{"formula": "K4MnS4", "sg": "P42/nmc", "xc": "r2SCAN+rVV10", "theoretical full band gap of the gapped spin channel [eV]": 2.40}
{"formula": "Li4AmAs2", "sg": "#166", "xc": "r2SCAN", "theoretical full band gap of the gapped spin channel [eV]": 1.45}
{"formula": "NaNp2F8", "sg": "#2", "xc": "r2SCAN+U", "theoretical full band gap of the gapped spin channel [eV]": 6.61}
{"formula": "CrRuP2", "sg": "#36", "xc": "r2SCAN", "theoretical full band gap of the gapped spin channel [eV]": 0.25}
{"formula": "Eu3SbBr3", "sg": "Pm-3m", "xc": "r2SCAN+rVV10", "theoretical full band gap of the gapped spin channel [eV]": 1.58}
{"formula": "Ac3MnRe2N8", "sg": "#164", "xc": "r2SCAN", "theoretical full band gap of the gapped spin channel [eV]": 1.43}
{"formula": "CaCu3MnRu3O12", "sg": "#148", "xc": "r2SCAN+U", "theoretical full band gap of the gapped spin channel [eV]": 1.21}
{"formula": "NaAu2O4", "sg": "#88", "xc": "r2SCAN", "theoretical full band gap of the gapped spin channel [eV]": 2.21}